Simulation summary

We ran rev-vdW-DF2 on the elementary step AlH2* → AlH* + H* at the Al/Ru-terminated (110) surface of RuAl (remark: this method missed its lab check) and found that its activation barrier from the adsorbed reactant is 0.06 eV.

When the reaction CH2CHCHC* → CHCHCHC* + H* on Al/Cu-terminated θ-CuAl2(101) is calculated with optB88-vdW//rev-vdW-DF2 (remark: the same calculation in rev-vdW-DF2 missed its lab check; the surface itself rearranges), the activation barrier from the adsorbed reactant is 1.05 eV.

When cyclo[CCH(O)CH2CH2CCHCH2CH2]* + * → cyclo[CCCH2CH2CCH(O)CH2CH2]* + H* over Ir(100) is calculated with r2SCAN+rVV10//rev-vdW-DF2 (remark: the same calculation in rev-vdW-DF2 missed its lab check), the activation barrier from the adsorbed reactant is 0.16 eV.

We ran r2SCAN+rVV10//rev-vdW-DF2 on CH3OH* dissociating to CH3* + OH* on Ru(10-15) carrying 1.8 preadsorbed (EtCp) per square nanometre (lateral cell area: 1.69 nm²) (remark: the same calculation in rev-vdW-DF2 missed its lab check on clean surfaces' barriers; only an estimate, as no saddle converged) and found that its activation barrier from the adsorbed reactant is 0.51 eV and its reverse activation barrier from the separately adsorbed products is 2.03 eV.

We ran optB88-vdW//rev-vdW-DF2 on the reaction Ni(EtCp)2* → Ni(EtCp)* + (EtCp)* on Ni/Si-terminated NiSi(111) precovered with 3.9 CH3 per nm² (lateral cell area: 1.54 nm²) (remark: the same calculation in rev-vdW-DF2 missed its lab check on clean surfaces' barriers; a lower path may have been missed; DFT didn't follow the whole path) and found that its activation barrier from the adsorbed reactant is 1.20 eV.

We ran rev-vdW-DF2 on the reaction Ni(CH2CHCH2)(Cp)* → Ni(CH2CHCH)(Cp)* + H* on Ni-terminated δ-Ni2Si(100) (axes b < a < c) precovered with 2.9 N(CH3)2 per nm² (lateral cell area: 1.05 nm²) (remark: this method missed its lab check on clean surfaces' barriers; the layer rearranges into a higher form than its reference, and a lower one may exist; an adsorbate's ring lies on the surface, and has nearly left its metal; the surface itself rearranges) and found that its activation barrier from the adsorbed reactant is 0.69 eV.

When the elementary step cyclo[CH2CH2CH2CHCH2CH2CHCH]* → 1,5-COD* + H* over Pt(111) (cod: 1,5-cyclooctadiene) is calculated with r2SCAN+rVV10//rev-vdW-DF2 (remark: the same calculation in rev-vdW-DF2 missed its lab check), the activation barrier from the adsorbed reactant is 0.88 eV.

We ran optB88-vdW//rev-vdW-DF2 on the reaction SiO* → O* + Si* on Si-terminated Mo3Si(110) precovered with 11.8 O per nm² (1.35 nm² cell) (remark: the same calculation in rev-vdW-DF2 missed its lab check on clean surfaces' barriers; the surface itself rearranges; the layer rearranges into a higher form than its reference, and a lower one may exist; the layer has a lower arrangement that the search missed; the barrier may be too high, as the path starts above the reactants' lowest state; the saddle has no imaginary mode on a rigid slab) and found that its activation barrier from the adsorbed reactant is 1.43 eV.